MoCdSr2O6 in I4/m by HSE12 -> calculated band gap 4.3 eV
PbGe in Cm by hybrid DFT (HSE06) -> calculated band gap 0.0 eV
MnMgSi in P4/nmm by hybrid DFT (HSE06) -> calculated band gap 0.0 eV
ZnMg2O3 in P-6m2, under biaxial strain of +1% in the (0001) plane by revTPSS -> calculated band gap 1.8 eV
Ta4Ti in R-3m, under biaxial strain of -3.6% in the (0001) plane by DFT (r2SCAN) -> calculated band gap 0.0 eV
MgCdZnS3 in P3m1, -3.6% biaxial strain in the (0001) plane by hybrid DFT (HSE06) -> calculated band gap 2.6 eV
MgTiZnGa in Pmmm by HSEsol -> calculated band gap 0.0 eV
AlB3P2Sb2 in Cmm2 by hybrid DFT (HSE06) (remark: doubtful) -> calculated band gap 0.4 eV
ZnMgBaSe3 in Cmcm by hybrid DFT (HSE06) -> calculated band gap 2.8 eV
InTi2N in R-3m, in the Hf2InN lattice by hybrid DFT (HSE06) -> calculated band gap 0.0 eV; vs measured: unstrained InTi2N (Cr2AlC type, P63/mmc): band gap 0 eV (a metal, no gap)
Ga4AlSb3As2 in Imm2 by r2SCAN0+SOC -> calculated band gap 1.5 eV
CaCuF6 in R-3, -0.8% biaxial strain in the (0001) plane by hybrid DFT (HSE06) (remark: doubtful: the run may have ended in a false, metastable or unconverged electronic or spin state) -> calculated band gap 0.0 eV